1. reduced-density amorphous InGaZnO4 (ρ = 4.75 g cm⁻³), H atom (of a hydroxyl; nearest O at 0.968 and 2.53 Å; its O has In at 2.06 Å (which has 4 O), In at 2.30 Å (5 O)) at interstitial H (charge +1; as a hydroxyl; nearest metals In at 2.6 Å, In at 2.6 Å, Zn at 3.7 Å, Zn at 3.7 Å and Zn at 3.8 Å): r2SCAN (remark: such values missed their lab check, which had only other elements; a learned potential made the glass) quadrupolar coupling C_Q(²H) 0.298 MHz, asymmetry parameter η of the electric field gradient tensor 0.09
2. gaseous SiCl2(OSiH3), name: dichloro(siloxo)silicon: ωB97M-V without VV10//ωB97X-D3(BJ) (remark: not checked against measurements) mean static electronic polarizability volume α′ 12.4 Å³
3. monoclinic hafnium dioxide [P21/c, No. 14], Pd_Hf, charge -2, atom: O with 3 Hf at 2.03 to 2.15 Å, 3.1 Å from the defect: PBEsol ΔSCF on r2SCAN geometries (remark: such values missed their lab check) ΔE_B(O 1s) relative to the same site in the perfect lattice -1.17 eV, O 1s core-level binding energy shift relative to the average over O sites in the perfect crystal -0.94 eV
4. first transition state in the aqueous cleavage of the Si-H bond of Si(OSiH3)3-H (a cluster model of silicon's native oxide) by HF with H3O⁺, 3 further explicit waters, etchant at 1 mol/L, its parts already together, associative path; at this point: Si-F forms and 2 H transfers: ωB97M-V/SMD//B3LYP-D4 Wiberg index of the scissile Si–H bond to the leaving group 0.84, q_IAO(central Si) 1.63 e, q_IAO(leaving H) -0.20 e, Wiberg bond index (WBI) for the incipient Si–F bond 0.26
5. CoSi2 [Fm-3m], Co on Si's site: RPBE local magnetic moment of the Co defect atom, positive when parallel to the cell's total moment 1.24 μB
6. Al2O3 on InP(001) (In-term.), P atom (bonded to 4 In at 2.55 to 2.56 Å; 8.0 Å into the InP from the interface) in a stack: PBEsol ΔSCF on HSE06 geometries (remark: atoms' shifts narrowly missed their lab check; one small model of the interface) P 2p CLS vs. mean BE inside InP 0.02 eV, initial-state P 2p CLS (vs. InP interior average) 0.02 eV, P 2p final-state shift vs. the mean BE inside the InP layer 0.00 eV
7. In-Ga-Zn oxide (amorphous, 1:4:1 metal atomic ratio), O atom (bonded to 4 Ga; 3.57 Å from the defect) at interstitial H (charge -1; as a hydroxyl; nearest metals Ga at 2.4 Å, Ga at 2.4 Å, Ga at 2.4 Å, Ga at 2.5 Å and Ga at 2.8 Å): LAK on r2SCAN geometries (remark: such values missed their lab check; a learned potential made the glass; it may ionize in a larger cell; metals trap two of the electrons, and in HSE06 such forms are almost never as stable as charge +1) ¹⁷O quadrupolar coupling constant C_Q 3.49 MHz
8. amorphous Al2O3 with 7.2 OH per nm², reaction PCl3 → PCl2* + Cl*, 1.11 nm² cell, gas at 10 Pa: transition-state theory on ωB97M-V//r2SCAN+rVV10 (remark: r2SCAN+rVV10 missed its lab check on sticking probabilities; a lower path may exist; includes a surface proton's move; one patch of a glass that a learned potential made; other bonds change too; the product can fall back, so it assumes a further step that takes 1 s; the slab has a lower form; with estimated vibrations) log10 of the net rate per site in s⁻¹ at 150 °C, for this reaction in the absence of competing ones -7.7, log10 of the net rate per site in s⁻¹ at 250 °C, for this reaction in the absence of competing ones -6.4, log10 of the net rate per site in s⁻¹ at 350 °C, for this reaction in the absence of competing ones -5.6, log10 of the net rate per site in s⁻¹ at 450 °C, for this reaction in the absence of competing ones -5.7